Calculated properties

compound & system & functional & remark & result \\
\hline
O vacancy with added N near the amorphous HfO$_{2}$/amorphous InGa$_{3}$Zn$_{2}$O$_{8}$ interface & 0.2 Å into the a-HfO$_{2}$ from interface 1 & r²SCAN & one site in one model; includes a wider rearrangement of the stack; a lower structure may be missing; not checked against measurements & passivation reaction energy at the midgap Fermi level of amorphous InGa$_{3}$Zn$_{2}$O$_{8}$, chemical potential set by N$_{2}$ molecules (negative if exothermic) 0.05 eV; energy change on passivation from NH$_{3}$, evolving 3/2 H$_{2}$, with the Fermi level at midgap of amorphous InGa$_{3}$Zn$_{2}$O$_{8}$ (exothermic < 0) 1.04 eV \\
otherwise H-covered Si(110) & band of the rock of GeH3 bonded to Si (mixed with the motion of the slab's own bonds; 2 modes per cell) at the reacting site after the step Ge2H6(g) → GeH3* + GeH3* (at two bonded surface atoms (bare Si and bare Ge)), 1.3 nm² cell & r2SCAN+rVV10 & the product may have lower forms & intensity-weighted harmonic frequency ΣI_iω_i/ΣI_i 487 cm^-1 \\
ligand-exchange intermediate for ZrCl$_{4}$(g) + BBr$_{3}$(g) → ZrBrCl$_{3}$(g) + BBr$_{2}$Cl(g) & singlet state, old and new bonds both present & ωB97X-D3(BJ) & - & length of the Zr–Cl bond that is cleaved in the reaction 2.70 angstrom; Zr-Cl MBO (bond broken on reaction) 0.43; length of the B–Br bond that is cleaved in the reaction 2.05 angstrom; B-Br MBO (bond broken on reaction) 0.92; Zr-Br bond distance (bond that forms during the reaction) 2.80 angstrom; Zr-Br Mayer bond order (bond formed by the reaction) 0.48 \\
(10-10)-oriented β-Si$_{3}$N$_{4}$ with 4.5 NH$_{2}$ and 4.5 NH surface species per nm² & band of the antisymmetric N-H stretch of hydrogen-bonded NH2 bonded to Si (4 modes per cell) at the reacting site before the step N-H* + Hf(NMe2)4 → N-Hf(NMe2)3* + HNMe2, 1.3 nm² surface cell & r2SCAN+rVV10 & such values missed their lab check in r2SCAN+rVV10 & intensity-weighted harmonic frequency ΣI_iω_i/ΣI_i 3532 cm^-1; ν̃_harm with H replaced by ²H 2597 cm^-1 \\
amorphous In-Ga-Zn oxide (In:Ga:Zn = 10:1:1) & O atom (bonded to 4 In at 2.10 to 2.45 Å), defect-free, quenched sample 6 & HSE06 on r2SCAN geometries & such values missed their lab check; a learned potential made the glass & NQCC C_Q for ¹⁷O 2.58 MHz \\
the reaction ZrCpCl3* → ZrCpCl2* + Cl* on Si-terminated ZrSi2(021) (axes c < a < b) & - & harmonic transition-state theory on RPBE//rev-vdW-DF2 & the barrier may be too low, as DFT didn't follow the whole path & log10 of the reverse rate constant in s⁻¹ at 300 °C, per site at unit coverages 4.7; log10 of the reaction probability per incident gas molecule at 300 °C -8.4 \\
α-cristobalite SiO2(101) with 4.9 F per nm² & ligand transfer F* + SiF2Cl2 → Cl* + SiF3Cl, which hands Cl to a top Si atom (originally bonded to 3 O and 1 F), 1.63 nm² cell & r2SCAN+rVV10 & - & bond distance of the new Cl–Si bond in the final state 2.01 angstrom \\
Ir(acac)(CO)$_{2}$* → Ir(CO)$_{2}$* + acac* on Ir(111) with 23.0 B per nm² preadsorbed & 1.61 nm² cell, acac: acetylacetonate & optB88-vdW//rev-vdW-DF2 & the same calculation in rev-vdW-DF2 missed its lab check on clean surfaces' barriers; the layer has a lower arrangement that the search missed; the search may have missed a lower arrangement of the layer; DFT didn't follow the whole path & energy barrier for the surface reaction from the adsorbed initial state 0.67 eV; E$_{TS}$ relative to the gas-phase reactant -1.88 eV; E$_{TS}$(covered) − E$_{TS}$(clean), both relative to the gas phase -0.10 eV \\